Computed values

When double perovskite Ca3ReO6 is calculated with r2SCAN, the bulk over shear modulus is 2.08, the longitudinal sound speed is 6.36 km/s, the transverse sound speed is 3.44 km/s, the mean sound speed is 3.84 km/s, the Debye temperature is 489 K and the minimum lattice thermal conductivity is 1.3 W/(m K).
We ran r2SCAN on Hf3Co8Ga in R3m, #160 (remark: metallic, and in good metals electrons carry most of the heat) and found that its bulk over shear modulus is 3.12, its longitudinal sound speed is 4.75 km/s, its transverse sound speed is 2.25 km/s, its mean sound speed is 2.53 km/s, its Debye temperature is 319 K and its minimum lattice thermal conductivity is 0.92 W/(m K).
We ran r2SCAN on NaNdS2 in R-3m and found that its bulk over shear modulus is 1.54, its longitudinal sound speed is 4.61 km/s, its transverse sound speed is 2.72 km/s, its mean sound speed is 3.01 km/s, its Debye temperature is 309 K and its minimum lattice thermal conductivity is 0.66 W/(m K).
We ran r2SCAN on VMoMn4 in C2, #5 (remark: metallic, and in good metals electrons carry most of the heat) and found that its bulk over shear modulus is 1.17, its longitudinal sound speed is 5.24 km/s, its transverse sound speed is 3.31 km/s, its mean sound speed is 3.64 km/s, its Debye temperature is 455 K and its minimum lattice thermal conductivity is 1.2 W/(m K).
We ran r2SCAN on Sr2Pd3AlSi4 in P-4m2, #115 (remark: metallic, and in good metals electrons carry most of the heat) and found that its bulk over shear modulus is 2.17, its longitudinal sound speed is 5.32 km/s, its transverse sound speed is 2.85 km/s, its mean sound speed is 3.18 km/s, its Debye temperature is 357 K and its minimum lattice thermal conductivity is 0.87 W/(m K).
We ran r2SCAN on Y4MgAl2 in R-3m, #166 (remark: metallic, and in good metals electrons carry most of the heat) and found that its bulk over shear modulus is 1.70, its longitudinal sound speed is 4.89 km/s, its transverse sound speed is 2.81 km/s, its mean sound speed is 3.12 km/s, its Debye temperature is 309 K and its minimum lattice thermal conductivity is 0.65 W/(m K).
We ran r2SCAN on YRhCu4 in Cmmm, #65 (remark: metallic, and in good metals electrons carry most of the heat) and found that its bulk over shear modulus is 2.36, its longitudinal sound speed is 5.15 km/s, its transverse sound speed is 2.68 km/s, its mean sound speed is 3.00 km/s, its Debye temperature is 364 K and its minimum lattice thermal conductivity is 0.97 W/(m K).
We ran r2SCAN+U on Ca2MnTaO6 in P-1, #2 and found that its bulk over shear modulus is 1.88, its longitudinal sound speed is 6.92 km/s, its transverse sound speed is 3.86 km/s, its mean sound speed is 4.30 km/s, its Debye temperature is 564 K and its minimum lattice thermal conductivity is 1.6 W/(m K).
We ran r2SCAN on Nb4Zn5 in I4/mmm, #139 (remark: metallic, and in good metals electrons carry most of the heat) and found that its bulk over shear modulus is 4.93, its longitudinal sound speed is 4.61 km/s, its transverse sound speed is 1.84 km/s, its mean sound speed is 2.09 km/s, its Debye temperature is 246 K and its minimum lattice thermal conductivity is 0.73 W/(m K).
We ran r2SCAN+rVV10 on Ti2Se3S in P-3m1 (remark: metallic, and in good metals electrons carry most of the heat) and found that its bulk over shear modulus is 1.46, its longitudinal sound speed is 3.88 km/s, its transverse sound speed is 2.32 km/s, its mean sound speed is 2.57 km/s, its Debye temperature is 276 K and its minimum lattice thermal conductivity is 0.62 W/(m K).
When MgAg2ZnAl in P3m1, #156 is calculated with r2SCAN (remark: metallic, and in good metals electrons carry most of the heat), the bulk over shear modulus is 2.39, the longitudinal sound speed is 4.53 km/s, the transverse sound speed is 2.34 km/s, the mean sound speed is 2.62 km/s, the Debye temperature is 297 K and the minimum lattice thermal conductivity is 0.74 W/(m K).
When Y4Pd12In in Im-3m, #229 is calculated with r2SCAN (remark: metallic, and in good metals electrons carry most of the heat), the bulk over shear modulus is 4.59, the longitudinal sound speed is 4.27 km/s, the transverse sound speed is 1.76 km/s, the mean sound speed is 1.99 km/s, the Debye temperature is 226 K and the minimum lattice thermal conductivity is 0.63 W/(m K).
We ran r2SCAN on La2O2(CO3) in Cmcm, #63 and found that its bulk over shear modulus is 2.58, its longitudinal sound speed is 5.72 km/s, its transverse sound speed is 2.89 km/s, its mean sound speed is 3.24 km/s, its Debye temperature is 397 K and its minimum lattice thermal conductivity is 1.1 W/(m K).
When TiTaVO6 in P4_2nm, #102 is calculated with r2SCAN+U, the bulk over shear modulus is 2.49, the longitudinal sound speed is 7.49 km/s, the transverse sound speed is 3.83 km/s, the mean sound speed is 4.29 km/s, the Debye temperature is 576 K and the minimum lattice thermal conductivity is 1.7 W/(m K).
We ran r2SCAN on YRhCuGe2 in I-4m2, #119 (remark: metallic, and in good metals electrons carry most of the heat) and found that its bulk over shear modulus is 2.77, its longitudinal sound speed is 4.90 km/s, its transverse sound speed is 2.42 km/s, its mean sound speed is 2.72 km/s, its Debye temperature is 314 K and its minimum lattice thermal conductivity is 0.81 W/(m K).
We ran r2SCAN on FeCo3Sb12 in R-3, #148 (remark: metallic, and in good metals electrons carry most of the heat) and found that its bulk over shear modulus is 1.40, its longitudinal sound speed is 4.79 km/s, its transverse sound speed is 2.89 km/s, its mean sound speed is 3.20 km/s, its Debye temperature is 333 K and its minimum lattice thermal conductivity is 0.72 W/(m K).